Simulation summary

| Crystal | Symmetry | Theory | ΔEf [eV per atom] |
|---|---|---|---|
| KGaTe2 | I4/mcm | r2SCAN | -0.8 |